{"formula": "(01-12) InF3", "case": "ligand transfer F* + AlCl(CH3)2 → Cl* + AlF(CH3)2, which hands Cl to a top In atom (originally bonded to 6 F; already with 1 Cl in place of as many F), simulation cell with a 1.17 nm² cross-section parallel to the surface", "xc": "RPBE//r2SCAN+rVV10", "remark": "not checked against measurements", "energy of the deepest well located, relative to the separated reactants [eV]": -1.37}
{"formula": "amorphous GaF3 model", "case": "ligand transfer F* + SiHCl(CH3)2 → Cl* + SiHF(CH3)2, which hands Cl to a top Ga atom (originally bonded to 5 F), simulation cell with a 1.39 nm² cross-section parallel to the surface", "xc": "ωB97M-V//r2SCAN+rVV10", "remark": "not checked against measurements; one site of one small amorphous model", "energy of the deepest well located, relative to the separated reactants [eV]": -1.42, "ΔE from the most strongly bound state found to the isolated products [eV]": 0.64}
{"formula": "fluorinated hexagonal wurtzite (P6_3mc) ZnO(10-10) with 11.9 F/nm²", "case": "ligand transfer F* + TaCl5 → Cl* + TaFCl4, which hands Cl to a top Zn atom (originally bonded to 4 F and 1 O), simulation cell with a 1.34 nm² cross-section parallel to the surface", "xc": "rev-vdW-DF2//r2SCAN+rVV10", "remark": "not checked against measurements; the surface is metastable, as it has a lower form", "energy of the deepest well located, relative to the separated reactants [eV]": -2.14, "ΔE from the most strongly bound state found to the isolated products [eV]": 1.34}
{"formula": "(001) SnF4", "case": "ligand transfer F* + Hhfac → hfac* + HF, which hands hfac to a top Sn atom (originally bonded to 6 F), simulation cell with a 1.65 nm² cross-section parallel to the surface", "xc": "r2SCAN+rVV10", "remark": "not checked against measurements", "energy of the deepest well located, relative to the separated reactants [eV]": -0.86, "ΔE from the most strongly bound state found to the isolated products [eV]": 0.81}
{"formula": "fluorinated monoclinic HfO2(-111), with 18.3 F per nm²", "case": "ligand transfer F* + Al(C2H5)3 → C2H5* + AlF(C2H5)2, which hands C2H5 to a top Hf atom (originally bonded to 5 F and 3 O), 1.31 nm² cell", "xc": "r2SCAN+rVV10", "remark": "not checked against measurements; the starting site has a lower form; the surface is metastable, as it has a lower form", "energy of the deepest well located, relative to the separated reactants [eV]": -2.05, "ΔE from the most strongly bound state found to the isolated products [eV]": 2.20}